Computed values

CaPtGa2 (Cmcm) was studied in r2SCAN, where its density equals 8.15 g/cm³, its energy above competing phases equals -9 meV/atom, its cohesive energy equals 4.21 eV/atom and its states at Fermi level equals 0.41 per eV per atom. Within HSE06, cubic InTaO₃ (Fd3̄m, #227) is found to have a theoretical band gap of 0.0 eV.